compound	symmetry	system	theory	remark	result	expt.
Hf2CSe	P63/mmc	(0001) surface	r2SCAN+rVV10	-	surface energy 1.65 J/m2	-
Pb3Nb4O13	R3m	-	DFT (r2SCAN)	-	volume 15.0 Å³/atom	-
ordered Sr<sub>0.75</sub>Ca<sub>0.25</sub>O	No. 221	-	r2SCAN0	-	volume 16.2 Å³/atom	-
(02-21) rhombohedral elemental antimony surface	No. 166	-	DFT (r2SCAN)	perhaps lowered by a distortion	surface energy 0.27 J/m2	-
Ba3 O32 P8 Ti4 Yb1	No. 5	non-spin-polarized	r2SCAN+U	-	density 3.93 g/cm³	-
B1 Bi7 O28 Si8	No. 5	-	r2SCANh	-	formation energy -2.24 eV/atom	-
Al1 In8 Te16 Y7	No. 166	-	HSEsol	-	volume 32.1 Å³/atom	-
Hg1 Pd9 Zr2	No. 123	-	DFT (r2SCAN)	-	volume 16.1 Å³/atom	-
ordered InSb<sub>0.125</sub>As<sub>0.875</sub>	No. 216	-	hybrid DFT (HSE06)	-	calculated band gap with spin-orbit coupling 0.00 eV	-
ReSi (rhenium monosilicide)	No. 198	(221) surface	DFT (r2SCAN)	-	surface energy 2.58 J/m2	-
Gd1 Sb1 Te3	No. 160	-	r2SCAN+rVV10	-	shear modulus 20 GPa; Young's modulus 49 GPa	-
In<sub>2</sub>O<sub>3</sub> (diindium trioxide)	No. 62	-	hybrid DFT (HSE06)	-	calculated least direct gap 1.84 eV	In2O3 (cubic, Ia-3): band gap = 2.8 eV
Co2In2GeO8	C2/m	neutral O vacancy, O-rich	DFT (r2SCAN)	-	formation energy 3.70 eV	-
Ag2 Ga2 S1 Se3	No. 5	neutral sulfur-site vacancy, S-rich	HSE06+D3	-	formation energy 2.66 eV	-
MgMnTe2	Pna21	-	r2SCAN+rVV10	-	largest atomic moment 4.36 μB; magnetisation 0.00 T; lead of parallel spins over the best other order -54 meV per magnetic atom	-
B1 Te1	No. 194	-	r2SCAN+rVV10	-	shear modulus 33 GPa; Young's modulus 79 GPa	-
(100) Hf3 Mg1 N4 surface	No. 221	-	DFT (r2SCAN)	on the MgHfN2 side of (100), O next to Hf, H to Hf and N	barrier to splitting adsorbed H2O in r2SCAN 0.03 eV; transition-state energy for splitting H2O in r2SCAN -0.753 eV	-
(100) tetragonal strontium magnesium tungstate surface	-	-	r2SCAN+rVV10	about 0.6 eV less on a face of like energy	semilocal electron affinity 3.15 eV; semilocal ionisation energy 6.60 eV	-
Cd1 Gd2 Pt2	No. 127	-	DFT (r2SCAN)	-	surface energy of the lowest termination of the easiest face 0.97 J/m²; work function of the lowest termination of the easiest face 3.61 eV	-
Ho1 Ir1 Sn1	No. 189	-	DFT (r2SCAN)	-	energy of the cheapest swap of two unlike atoms 1.99 eV	-
F1 H1 Na1 O4 P1 Sn1	No. 62	-	the RPA on parting layers (on PBEsol's orbitals, with r2SCAN+rVV10's spacing and relaxation)	-	exfoliation energy by the RPA 26.2 meV/Å²	-
Mn16Rh15AuSi16	Cm	-	DFT (r2SCAN)	-	density 7.58 g/cm³; energy above competing phases 11 meV/atom; cohesive energy 5.09 eV/atom; states at Fermi level 0.29 per eV per atom	-
Ag1 Br2 Ca2 O2	No. 139	-	r2SCAN+rVV10	-	bulk modulus 54 GPa	-
(100) spinel cadmium aluminum selenide surface	-	-	DFT (r2SCAN)	-	surface energy 0.45 J/m2	-